{"compound": "Sc5TiRu6", "space_group": "Cmmm", "method": "r2SCAN", "(ρλ)_max (worst transport axis) [×10⁻¹⁶ Ω m²]": 8.36}
{"compound": "EuSn₂Zn₂", "space_group": "P4/nmm, tetragonal", "method": "r2SCAN", "density of states at the Fermi energy including spin-orbit interaction [per eV per atom]": 0.21}
{"compound": "CoF₄Pb", "space_group": "I4₁/a, tetragonal", "method": "r2SCAN+U shifted to the HSE06 gap", "long-wavelength index of refraction": 1.69, "high-frequency dielectric constant": 2.85, "index of refraction at 589 nm": 1.71, "static electronic birefringence": 0.001, "Δn(589 nm)": 0.001, "Abbe number": 41}
{"compound": "Br₈Ga₂NpPb", "space_group": "P2/m, monoclinic", "method": "r2SCAN+rVV10", "VB1–VB2 splitting in the spin channel of the VBM [eV]": 0.07}